Formula  Space group  Case  Theory  Remark  Result
MoCS  Cmc2_1  (010) surface, 15.1 Å film  DFT (LDA)  -  DOS near EF (about ±0.2 eV) 0.483 states/eV per atom
BaMn2Bi2  I4/mmm  (100) surface, 4.5 Å film  DFT-HSE06  not the ground state  magnetic moment 1.95 μB/atom